Computed values

Task: estimate the PBEsol result for the (10-10) surface of CoFe (space group R-3m) (5.7 Å film).
Answer: mean nearest-neighbor separation 2.392 Å, vertical distance between the film's topmost and bottommost nuclei 4.788 Å and min. internuclear distance 2.337 Å

Q: What does PBE give for rhombohedral NaYF4 (11-20) (space group R-3m, No. 166) (5.9 Å film)?
A: The mean nearest-neighbor separation is 2.201 Å, the vertical distance between the film's topmost and bottommost nuclei is 5.301 Å and the min. internuclear distance is 2.100 Å.

Q: What does PBEsol give for the (010) surface of CoPtAl2 (space group Pmc21) (20.6 Å film)?
A: The mean nearest-neighbor separation is 2.429 Å, the vertical distance between the film's topmost and bottommost nuclei is 19.40 Å and the min. internuclear distance is 2.350 Å.

Q: What does PBEsol give for a sheet of TiPtS3Te?
A: The mean nearest-neighbor separation is 2.392 Å, the thickness d from the bottommost to the topmost atom is 3.252 Å, the a-axis length is 3.470 Å, the unit-cell edge length b is 5.900 Å and the average distance from S to its 3 nearest neighbors is 2.395 Å.

Q: What does PBEsol give for monoclinic Pb2P2S7 (001) (space group C2, No. 5) (7.3 Å film)?
A: The mean nearest-neighbor separation is 2.173 Å, the vertical distance between the film's topmost and bottommost nuclei is 6.221 Å and the min. internuclear distance is 1.982 Å.

Q: What does PBE+D3(BJ) give for an isolated sheet of monoclinic ScSbTe3 (space group P2/m, No. 10) (1 layer)?
A: The mean nearest-neighbor separation is 2.913 Å, the thickness d from the bottommost to the topmost atom is 7.245 Å, the a-axis length is 4.145 Å and the unit-cell edge length b is 7.237 Å.

Q: What does LDA give for the (11-20) surface of La2NiSi3 (space group P-6m2) (4.0 Å film)?
A: The mean nearest-neighbor separation is 2.454 Å, the vertical distance between the film's topmost and bottommost nuclei is 2.358 Å and the min. internuclear distance is 2.210 Å.

Task: estimate the PBEsol result for wurtzite GaSb (10-10) (space group P63mc, No. 186) (3.7 Å film).
Answer: mean nearest-neighbor separation 2.618 Å, vertical distance between the film's topmost and bottommost nuclei 2.036 Å and min. internuclear distance 2.618 Å